Computed values

Within optB88-vdW//rev-vdW-DF2, the reaction CHCHC(C)O* → CCHC(C)O* + H* on Mo(321) (remark: not checked against measurements) is found to have a surface reaction energy ΔE, each adsorbate in its own cell of -0.34 eV. F_i defect in amorphous In-Ga-Zn oxide, cation ratio In:Ga:Zn = 3:2:1 (fluoride site at q = -1, bond lengths F–In 2.07 Å and F–Zn 2.11 Å, E<sub>F</sub> at the CBM, referenced to ½F<sub>2</sub>) was studied in HISS (remark: a learned potential made the glass; not checked against measurements; one site in one model), where its ΔE<sub>f</sub> (charge -1) equals -3.68 eV. Within DFT (PBEsol), lattice diffusion of Cu in fcc Au (remark: the same calculation in r2SCAN missed its lab check) is found to have a ΔE<sub>sub</sub> of Cu relative to the most stable Cu state there of 0.00 eV and an energy of the Cu_Au–V_Au pair relative to the most stable Cu state there of 0.60 eV. Within HSE06-D3(BJ)//r2SCAN+rVV10, the reaction O-[C3H9Si]* + MoCp2H2 → O-MoH(C5H5)2* + [C3H9Si]H (MoCp2H2 = bis(cyclopentadienyl)dihydridomolybdenum) at a full inhibitor layer of (dimethylamino)trimethylsilane (bound by SiMe3(NMe2) + H* → SiC3H9* + C2H7N; 2.8 per nm²), less one molecule per cell, on OH-terminated amorphous SiO<sub>2</sub> (4.1 OH nm⁻²) (in-plane cell area 1.45 nm²) (remark: not checked against measurements; from a constrained structure, not a true saddle; one patch of a glass that a learned potential made; the slab has a lower form) is found to have a TS energy relative to separated reactants of 2.65 eV and an energy barrier with respect to the adsorbed state of 3.46 eV. An O atom (neighbours Ga at 1.84 Å (which has 5 O), Ga at 1.86 Å (4 O), Ga at 2.06 Å (5 O); 2.51 Å from the defect) at interstitial H (charge -1; as H on metal; nearest metals Ga at 1.6 Å, Ga at 2.6 Å, Ga at 3.1 Å, Ga at 3.2 Å and Ga at 3.3 Å) in a-In-Ga-O (cation ratio In:Ga = 1:5) was studied in r2SCAN meta-GGA (remark: such values missed their lab check; a learned potential made the glass; usually not the lowest form at this charge), where its oxygen-17 quadrupolar coupling C_Q equals 6.60 MHz and its η<sub>Q</sub> equals 0.59. Within ωB97M-V/SMD//B3LYP-D4 with 12 explicit outer waters, [Ru(H<sub>2</sub>O)<sub>6</sub>]³⁺ + C<sub>3</sub>H<sub>4</sub>N<sub>2</sub> ⇌ [Ru(C<sub>3</sub>H<sub>4</sub>N<sub>2</sub>)(H<sub>2</sub>O)<sub>5</sub>]³⁺ + H<sub>2</sub>O in water (ligand, in any protonation state: imidazole) (remark: this method missed its lab check; the method's mean absolute error on like measurements is 1.8 log units) is found to have a common logarithm of the equilibrium binding constant at 25 °C of 8.2 and a standard Gibbs energy of reaction (Δ<sub>r</sub>G°) at 25 °C of -46.6 kJ/mol. the gas-phase dissociative electron attachment e⁻ + SiMe2(NHMe) → SiMe2⁻ + NHMe was studied in ωB97M-V//ωB97X-D3(BJ) (remark: not checked against measurements), where its thermochemical threshold at 0 K equals 2.71 eV. MoTe2 (P21/m) (r2SCAN structure, axes b < a < c) was studied in DFT (PBEsol) (remark: without dispersion, so weakly bound layers or chains may lie too far apart), where its average Fermi velocity equals 2.50 ×10⁵ m/s. YPt2Si (Pnma) (r2SCAN structure, axes c < b < a) was studied in r2SCAN + Boltzmann transport with a constant mean free path (remark: this method missed its lab check), where its weak-field ordinary Hall coefficient at 295 K with the magnetic field along the a axis equals -3.67 ×10⁻¹⁰ m³/C, its low-field ordinary Hall constant at 295 K for a field applied along the b direction (positive if hole-like) equals -6.45 ×10⁻¹⁰ m³/C, its R<sub>H</sub> (ordinary, B → 0, B ∥ c, T = 295 K, negative if electron-like) equals -4.90 ×10⁻¹⁰ m³/C and its 295 K ordinary Hall coeff. (low field, avg. over directions, − for electrons, + for holes) equals -5.01 ×10⁻¹⁰ m³/C. Within HSE06-D3(BJ)//r2SCAN+rVV10, a neutral P atom on Si's site in 4H-SiC (000-1) surface with all dangling bonds capped by H (in-plane supercell area 0.98 nm²) (remark: r2SCAN+rVV10 missed its lab check; its electronic state is in doubt) is found to have a ΔE<sub>seg</sub> from layer 6 to layer 2, negative when the atom prefers layer 2 of 0.16 eV and a ΔE<sub>seg</sub> (L6 → L4), <0 favourable of 0.01 eV. L21 SnCuNi<sub>2</sub> (r2SCAN-optimized geometry) was studied in HSE06 + Boltzmann transport with a constant mean free path (remark: the same calculation in r2SCAN missed its lab check; the lattice has imaginary phonons at 295 K in one or more functionals), where its ordinary R<sub>H</sub> at 295 K (low-field limit, negative if electron-like) equals 0.093 ×10⁻¹⁰ m³/C. Within HSE06 on r2SCAN geometries (VASP), vanadium occupying the silicon site at a fault with the (4,1) stacking sequence on the (0001) plane of silicon carbide (SiC) (P6<sub>3</sub>mc) (polytype 4H, Zhdanov numbers along the outward normal of the Si face, net charge +1) (remark: not checked against measurements; uncertain by about 0.005 eV from the potential step across the fault) is found to have an energy change on moving the guest from a bulk cubic site on its lower-energy side of the polar fault to the site nearest the fault plane (negative if bound) of 0.077 eV and an energy change on moving the guest from a bulk cubic site on its lower-energy side of the polar fault to the lowest-energy site near the fault (negative if bound) of 0.000 eV. Within harmonic transition-state theory on RPBE//rev-vdW-DF2, the reaction MoOCl4* + SiCl3* → MoOCl3* + SiCl4* on Si-terminated tetragonal MoSi2(112) (remark: a lower path, on which other bonds change too, may exist; a much lower path may exist; further bonds break past the saddle) is found to have a log10 of the reverse rate coefficient in s⁻¹ per surface site at 300 °C, for unit coverages of the reacting species of -3.4. Within r2SCAN+rVV10, a free-standing (101) film of 3 cation layers cut from tetragonal (P42/nmc) HfO2 (indexed on a 3.6 × 3.6 × 5.2 Å cell, bare) (remark: not checked against measurements; the k-mesh can miss a band edge) is found to have an energy from the valence band maximum to the vacuum level (average of both surfaces) of 7.17 eV, a mean of the top- and bottom-surface EAs of 2.35 eV and a calculated energy gap (counting any surface states) of 4.82 eV. a freestanding (210)-oriented antipolar Pbca Hf<sub>0.5</sub>Zr<sub>0.5</sub>O<sub>2</sub> thin film with a thickness of 3 cation layers (orientation given in the axes of a 10.0 × 5.2 × 5.1 Å cell, Hf planes alternating with Zr planes, both faces clean) was studied in r2SCAN+rVV10 (remark: not checked against measurements; it may have no barrier to the lower form; only metastable), where its specific surface energy (mean of both faces) equals 2.13 J m-2, its ΔE vs. bulk monoclinic (P21/c) equals 1650.3 meV per cation, its energy relative to the most stable structure found for this film equals 50 meV per cation and its abs. face-to-face vacuum-level offset equals 0.00 eV. An O atom (bonded to 3 In and 1 Zn; to 4 In and 1 Zn without the defect; 3.24 Å from the defect) at an O vacancy holding one H (charge +1; as H on metal; the missing O was bonded to 4 In; nearest metals In at 2.0 Å, In at 2.2 Å, In at 2.8 Å, In at 3.0 Å and In at 3.6 Å) in amorphous In-Zn oxide (In:Zn = 5:1) was studied in r2SCAN meta-GGA (remark: such values missed their lab check; a learned potential made the glass), where its oxygen-17 quadrupolar coupling C_Q equals 1.20 MHz and its η<sub>Q</sub> equals 0.62. an unsupported (-111) nanosheet comprising 5 cationic layers of m-ZrO<sub>2</sub> (P21/c) (biaxial strain ε = +3%, bare surfaces) was studied in r2SCAN+rVV10 (remark: not checked against measurements), where its specific surface energy (mean of both faces, relative to the equally strained crystal) equals 1.46 J m-2, its energy difference ΔE relative to the undeformed monoclinic (P21/c) bulk crystal equals 498.7 meV per cation, its bulk energy change from the unstrained monoclinic (P21/c) phase to the parent crystal at the slab's strain equals 69.4 meV per cation and its abs. face-to-face vacuum-level offset equals 0.00 eV. Within rev-vdW-DF2, SiH(CH<sub>3</sub>)<sub>3</sub> on Si-precovered Ru(0001) (11.8 Si/nm²) (slab cell with a surface area of 1.02 nm²) (remark: this method missed its lab check on clean surfaces; the surface itself rearranges; the layer rearranges into a lower form than its reference) is found to have an adsorbate binding energy (negative = attractive) of -0.52 eV. Within a collision-limit estimate on ωB97M(2)//PBE0-D3(BJ), the gas-phase reaction AlMe2(CH2Ph) → AlMe2 + CH2Ph (remark: not checked against measurements) is found to have an upper bound on log10(k∞/s⁻¹) at 200 °C of -14.5, an upper bound on log10(k∞/s⁻¹) at 300 °C of -8.6 and an upper bound on log10(k∞/s⁻¹) at 400 °C of -4.4. Within a collision-limit estimate on ωB97M-V//PBE0-D3(BJ), the gas-phase reaction [CaMe2]2 → 2 CaMe2 (remark: not checked against measurements) is found to have an upper bound on log10(k∞/s⁻¹) at 200 °C of -4.2, an upper bound on log10(k∞/s⁻¹) at 300 °C of -0.2 and an upper bound on log10(k∞/s⁻¹) at 400 °C of 2.6. Within r2SCAN with half a core hole, an O atom (neighbours Zn at 1.90 Å (which has 4 O), Zn at 1.91 Å (4 O), In at 2.00 Å (4 O); 3.73 Å from the defect) at an O vacancy (charge +2; the missing O was bonded to 1 Ga and 2 Zn; nearest metals Ga at 1.8 Å, Zn at 2.6 Å, Zn at 3.0 Å, Zn at 3.3 Å and Zn at 3.5 Å) in non-crystalline In–Ga–Zn oxide with [In]:[Ga]:[Zn] = 1:3:6 (convolved with a 1 eV broadening function, energies calibrated on the observed peak of ZnO) (remark: such values missed their lab check; a learned potential made the glass; includes a lasting rearrangement of the glass) is found to have an O K-edge onset energy (σ = 0.25 Mb) of 531.02 eV, an O K-edge XAS centroid (528–548 eV) of 538.66 eV, an O K-edge XAS peak position (1st of 3 peaks) of 536.9 eV, an O K-edge absorption peak energy (2nd of 3 peaks) of 543.3 eV and an O K-edge XANES peak position (peak 3 of 3) of 546.0 eV. the gas-phase ion-pair dissociation e⁻ + RuCl3(NH2) → RuCl2(NH2)⁺ + Cl⁻ + e⁻ was studied in PBE0-D3(BJ)//ωB97X-D3(BJ) (remark: not checked against measurements), where its thermochemical threshold at 0 K equals 7.62 eV. the gas-phase dissociation ZnMe2(PH3) → ZnMe(PH3) + CH3 was studied in r2SCAN-D4//ωB97X-D3(BJ) (remark: not checked against measurements), where its bond dissociation energy D_0 equals 2.88 eV. Within LC-ωPBE-D3(BJ)/SMD//B3LYP-D4, the aqueous oxidation of the Si-H bond of Si(OH)-H on an edge of a ten-atom cage cut from silicon and capped with H, as on a (100) face (a cluster model of silicon) by H2O2 (3 further explicit waters, etchant at 1 mol/L, multistep oxidation) (remark: this method missed its lab check) is found to have an effective activation Gibbs energy at 25 °C (maximum rise above the lowest preceding minimum, reactants included) of 139.0 kJ/mol and a log10(k<sub>Eyring</sub>/s⁻¹) per bond at 25 °C with 1 mol/L etchant of -11.6.